Crystal & Functional & Shortest distance to an Mo atom at the transition state of the lowest-barrier hop [Å] & Elevation above the unadsorbed surface's outermost atom at the activated state of the easiest hop [Å] & net atomic charge from Bader analysis at the saddle of the easiest hop [e] & Magnitude of the adatom's Hirshfeld spin moment at the transition state of the lowest-barrier hop [Bohr magnetons] \\
\hline
Sb adatom on Mo(100) & PBEsol & 2.66 & 2.09 & -0.38 & 0.00 \\